Simulation summary

Crystal & Space group & System & Method & Closest lead–nitrogen distance, charge state -2 [Å] & Pb dopant offset from the lattice site at q = -2 [Å] & Closest lead–nitrogen distance, charge state -3 [Å] & Pb dopant offset from the lattice site at q = -3 [Å] \\
\hline
Si$_{2}$CN$_{4}$ & Aea2, no. 41 & Pb replacing C ($\mathrm{Pb_{C}}$) & HSE06 hybrid DFT & 2.03 & 0.85 & 2.06 & 0.98 \\